{"formula": "Mg4Zr4Pd7Pt", "sg": "No. 8", "xc": "r²SCAN", "density [g/cm³]": 8.145, "mean distance to the nearest neighbour [Å]": 2.695, "lattice constant a [Å]": 18.76, "lattice constant b [Å]": 4.387, "lattice constant c [Å]": 7.596, "β of the conventional cell [°]": 113.9}
{"formula": "Cu3AgBr2Cl6", "sg": "No. 8", "xc": "r2SCAN+D3(BJ)", "density [g/cm³]": 4.024, "mean distance to the nearest neighbour [Å]": 2.320, "lattice constant a [Å]": 13.39, "lattice constant b [Å]": 6.784, "lattice constant c [Å]": 6.958, "β of the conventional cell [°]": 118.8}
{"formula": "ScPdCu2Ni2", "sg": "Imm2", "xc": "r²SCAN", "density [g/cm³]": 8.420, "mean distance to the nearest neighbour [Å]": 2.524, "lattice constant a [Å]": 4.790, "lattice constant b [Å]": 4.806, "lattice constant c [Å]": 6.783, "mean distance from Ni to its 6 nearest neighbours [Å]": 2.400}
{"formula": "NaLi3Cu2As2", "sg": "Pm", "xc": "PBEsol", "density [g/cm³]": 3.923, "mean distance to the nearest neighbour [Å]": 2.536, "lattice constant a [Å]": 5.143, "lattice constant b [Å]": 4.977, "lattice constant c [Å]": 5.383, "β of the conventional cell [°]": 99.79}
{"formula": "LiAg2VS3Se", "sg": "No. 8", "xc": "r²SCAN", "density [g/cm³]": 3.484, "mean distance to the nearest neighbour [Å]": 2.314, "mean distance from Ag to its 4 nearest neighbours [Å]": 2.526, "mean distance from Li to its 4 nearest neighbours [Å]": 2.442}
{"formula": "Li4LaSb3O8", "sg": "No. 107", "xc": "HSE06", "density [g/cm³]": 4.965, "mean distance to the nearest neighbour [Å]": 2.034, "lattice constant a [Å]": 4.784, "lattice constant c [Å]": 19.28, "mean distance from La to its nearest neighbour [Å]": 2.147, "mean distance from Sb to its nearest neighbour [Å]": 1.911}
{"formula": "Fe3Ni3Pd2", "sg": "Cmmm", "xc": "PBEsol", "density [g/cm³]": 9.707, "mean distance to the nearest neighbour [Å]": 2.547, "lattice constant a [Å]": 7.199, "lattice constant b [Å]": 7.317, "lattice constant c [Å]": 3.615, "mean distance from Pd to its 12 nearest neighbours [Å]": 2.563}
{"formula": "CuAgCdSiS2Te2", "sg": "No. 5", "xc": "HSE06", "density [g/cm³]": 5.203, "mean distance to the nearest neighbour [Å]": 2.386, "mean distance from Cu to its 4 nearest neighbours [Å]": 2.475, "mean distance from Ag to its 4 nearest neighbours [Å]": 2.674}
{"formula": "K2TeBr4", "sg": "I4/mmm", "xc": "HSE06", "density [g/cm³]": 3.307, "mean distance to the nearest neighbour [Å]": 2.964, "lattice constant a [Å]": 7.786, "lattice constant c [Å]": 8.703, "mean distance from Br to its nearest neighbour [Å]": 2.746}
{"formula": "Sr2CaV2O7", "sg": "No. 38", "xc": "r²SCAN", "density [g/cm³]": 4.958, "mean distance to the nearest neighbour [Å]": 2.062, "lattice constant a [Å]": 5.358, "lattice constant b [Å]": 5.358, "lattice constant c [Å]": 20.03, "mean distance from Sr to its 9 nearest neighbours [Å]": 2.645}
{"formula": "B2 Mo0.5W0.5", "xc": "r²SCAN", "density [g/cm³]": 14.73, "mean distance to the nearest neighbour [Å]": 2.736, "mean distance from Mo to its 8 nearest neighbours [Å]": 2.736, "mean distance from W to its 8 nearest neighbours [Å]": 2.736}
{"formula": "MgLa3Ce3Sn", "sg": "P-4m2", "xc": "PBEsol", "density [g/cm³]": 7.173, "mean distance to the nearest neighbour [Å]": 3.401, "lattice constant a [Å]": 4.865, "lattice constant c [Å]": 9.587, "mean distance from La to its 12 nearest neighbours [Å]": 3.429, "mean distance from Ce to its 12 nearest neighbours [Å]": 3.417}
{"formula": "Ta2TeSe2", "sg": "Pm", "xc": "PBEsol", "density [g/cm³]": 10.29, "mean distance to the nearest neighbour [Å]": 2.610, "lattice constant a [Å]": 6.735, "lattice constant b [Å]": 3.438, "lattice constant c [Å]": 9.377, "β of the conventional cell [°]": 105.6}
{"formula": "Cu4SnSiSe2Te4", "sg": "No. 8", "xc": "r²SCAN", "density [g/cm³]": 5.802, "mean distance to the nearest neighbour [Å]": 2.474, "lattice constant a [Å]": 7.125, "lattice constant b [Å]": 12.53, "lattice constant c [Å]": 6.855, "β of the conventional cell [°]": 90.85}
{"formula": "Zn3STeSe", "sg": "Cc", "xc": "HSE06", "density [g/cm³]": 5.061, "mean distance to the nearest neighbour [Å]": 2.425, "lattice constant a [Å]": 7.045, "lattice constant b [Å]": 12.21, "lattice constant c [Å]": 7.032, "β of the conventional cell [°]": 109.4}
{"formula": "MnAg7AuCu2", "sg": "No. 8", "xc": "PBEsol", "density [g/cm³]": 11.00, "mean distance to the nearest neighbour [Å]": 2.722, "lattice constant a [Å]": 14.26, "lattice constant b [Å]": 3.971, "lattice constant c [Å]": 6.295, "β of the conventional cell [°]": 106.1}
{"formula": "ZnLaSn", "sg": "No. 139", "xc": "r²SCAN", "density [g/cm³]": 6.754, "mean distance to the nearest neighbour [Å]": 3.062, "mean distance from Zn to its 12 nearest neighbours [Å]": 3.166}
{"formula": "Cu4Bi4Hf2O8Se3S", "sg": "No. 38", "xc": "r²SCAN", "density [g/cm³]": 9.227, "mean distance to the nearest neighbour [Å]": 2.313, "lattice constant a [Å]": 5.298, "lattice constant b [Å]": 5.297, "lattice constant c [Å]": 23.65, "mean distance from Se to its 4 nearest neighbours [Å]": 2.498}
{"formula": "SbIn3S6", "sg": "No. 11", "xc": "r²SCAN", "density [g/cm³]": 4.564, "mean distance to the nearest neighbour [Å]": 2.508, "lattice constant a [Å]": 10.77, "lattice constant b [Å]": 3.880, "lattice constant c [Å]": 12.63, "β of the conventional cell [°]": 114.8}
{"formula": "ordered In0.5Al0.5Se", "sg": "No. 62", "xc": "r2SCAN+rVV10", "density [g/cm³]": 4.595, "mean distance to the nearest neighbour [Å]": 2.511, "lattice constant a [Å]": 8.114, "lattice constant b [Å]": 3.851, "lattice constant c [Å]": 13.87, "mean distance from Se to its nearest neighbour [Å]": 2.372}
{"formula": "W3VSe5Te3", "sg": "No. 6", "xc": "r2SCAN+D3(BJ)", "density [g/cm³]": 8.540, "mean distance to the nearest neighbour [Å]": 2.556, "lattice constant a [Å]": 5.870, "lattice constant b [Å]": 3.391, "lattice constant c [Å]": 13.48, "β of the conventional cell [°]": 90.39}
{"formula": "Ta2Re3W2", "sg": "Cm", "xc": "r²SCAN", "density [g/cm³]": 19.22, "mean distance to the nearest neighbour [Å]": 2.718, "lattice constant a [Å]": 9.528, "lattice constant b [Å]": 4.453, "lattice constant c [Å]": 5.274, "β of the conventional cell [°]": 95.98}
{"formula": "RuNiSi", "sg": "No. 62", "xc": "r²SCAN", "density [g/cm³]": 8.785, "mean distance to the nearest neighbour [Å]": 2.322, "lattice constant a [Å]": 5.502, "lattice constant b [Å]": 3.708, "lattice constant c [Å]": 6.962, "mean distance from Ru to its 13 nearest neighbours [Å]": 2.659}
{"formula": "Ba6FeCoC8", "sg": "No. 2", "xc": "PBEsol", "density [g/cm³]": 5.376, "mean distance to the nearest neighbour [Å]": 1.958, "lattice constant a [Å]": 6.225, "lattice constant b [Å]": 6.231, "lattice constant c [Å]": 8.721, "mean distance from Co to its 2 nearest neighbours [Å]": 1.816}